Simulation summary

near-interfacial V_O in an amorphous Al2O3/InGaZn4O7 bilayer, both layers amorphous, in the amorphous InGaZn4O7, 1.0 Å away from interface 1
functional: r²SCAN
remark: one site in one model; a metastable level in HSE06; the glass itself may hold the carrier; the same calculation in HSE06 missed its lab check
+1/0 CTL referenced to the VBM of amorphous InGaZn4O7: 1.12 eV